DFT results

Sc7O2N5 (R-3m) / r2SCAN meta-GGA / magnetic moment per atom 0.00 μB per atom
VMnO3-II / r2SCAN+U / magnetic moment per atom 0.00 μB per atom